Calculated properties

Task: estimate the DFT (r2SCAN) result for cubic HfTa3P4 (Pm-3m).
Answer: theoretical density 10.66 g/cm³, avg. NN distance r_NN 2.543 Å, a-axis length 5.087 Å and average distance from the Ta site to its 6 nearest neighbors 2.543 Å